Simulation summary

According to r2SCAN + dilute-defect thermodynamics, a single additional Si atom in cobalt disilicide (Fm-3m) (on a Co site, having kicked out the Co atom) (remark: not checked against measurements) has a low-T effective defect formation energy, E_f^eff, for the on-stoichiometry crystal of 1.43 eV.